Computed values

compound & space group & functional & density [g cm⁻³] & energy relative to competing phases [meV per atom] & E$_{coh}$ per atom [eV atom⁻¹] \\
\hline
BaLaScO4 & I4mm & DFT-PBE & 5.85 & 51 & 6.45 \\
Na3 Sb1 Se3 & P2$_1$3 & r2SCAN+rVV10 & 4.00 & -21 & 3.03 \\